crystal & case & functional & remark & ¹⁷⁷Hf isotropic hyperfine parameter a_iso [MHz] & ¹⁷⁷Hf anisotropic hyperfine parameter b (A∥ = a + 2b) [MHz] \\
\hline
ferroelectric orthorhombic HfO₂ & W_{Hf}, charge +1, spin 1/2, about C1 symmetry, nucleus: Hf with 7 O at 2.02 to 2.24 Å, 3.39 Å from the atom with the most spin & DD-PBE0 on HSE06 geometries & hardly checked against measurements for such a metal; the electron may be partly the host's own; the isotropic part lacks core polarization & 13.3 & 0.63 \\